Within BEEF-vdW, Cu7Pt5 (Cmmm) is found to have an average DOS within approximately ±0.4 eV of the Fermi level of 0.610 states/eV per atom. Within MACE-MPA-0 (machine-learned potential), Al4MgLi (F-43m) is found to have a Hill-averaged shear modulus GH of 24.42 GPa, a Hill Young's modulus EH of 63.22 GPa, an elastic modulus C11 of 77.40 GPa, an elastic modulus C12 of 38.28 GPa, an elastic modulus C44 of 28.32 GPa and a νH of 0.295. Zr2Lu2S7 (Fd-3m) (fixed La2Zr2S7 cell) was studied in CAM-B3LYP, where its computed electronic band gap equals 4.24 eV. Within rev-vdW-DF2, orthorhombic HgO (uniaxial [100] strain of +1.5%) (remark: doubtful) is found to have a harmonic mean of the directional hole effective masses of 1.262 m0. La2RhAl4Ge2 (I4/mmm) was studied in MACE-MPA-0 (machine-learned potential), where its formation energy per atom equals -0.76 eV atom⁻¹. IrTe6Br3 (R-3c) (uniaxial [0001] strain of +1.5%) was studied in rev-vdW-DF2, where its effective mass of electrons equals 0.30 m0. Within DFT (r2SCAN), Sc2OS2 (P4/nmm) (remark: doubtful: it includes the strain energy of another functional's geometry) is found to have a formation energy per atom of -2.67 eV atom⁻¹. Measurements on PbO2 (β, tetragonal, P42/mnm) find a formation enthalpy of -276.6 kJ/mol (298 K). Within SCAN, PbO2 (C2/m) (remark: doubtful: it includes the strain energy of another functional's geometry) is found to have a formation energy per atom of -0.95 eV atom⁻¹. Within hybrid DFT (HSE06), Cu2AlBS4 (Fmm2) is found to have a computed electronic band gap of 2.69 eV. HfMnRhNi (F-43m) was studied in DFT-PBEsol, where its formation energy per atom equals -0.37 eV atom⁻¹. Within DFT (r2SCAN), SrLi2K2P2 (R-3m) (biaxially strained by -2% in the (0001) plane) is found to have an atomic volume of 30.0 Å3/atom. SrPdPb3 (I4mm) was studied in DFT-PBEsol (remark: doubtful), where its average DOS within approximately ±0.2 eV of the Fermi level equals 0.366 states/eV per atom. Au2Ag3Pd5Mg2 (Cm) (pressurized to 2.5 GPa) was studied in EAM (force field), where its atomic volume equals 16.2 Å3/atom. Al4Cu3La2Mg (P-4m2) was studied in DFT-PBEsol, where its elastic modulus C44 equals 49.98 GPa, its νH equals 0.306, its isotropic aggregate VP equals 4.965 km/s, its transverse elastic wave velocity in the polycrystal equals 2.624 km/s and its θD^el equals 325.1 K. Sb3GaPAs3 (Cm) (on the lattice of In3GaPAs3) was studied in DFT (LDA), where its computed electronic band gap equals 0.00 eV. Within DFT (r2SCAN), CoMoGe (Pnma) (pressurized to 6 GPa) is found to have an a of 6.053 Å, a b of 3.679 Å, a lattice parameter c of 6.942 Å, a volumetric mass density of 9.775 g/cm^3, a mean nearest-neighbour distance of 2.375 Å and a min. Mo–1NN distance of 2.548 Å.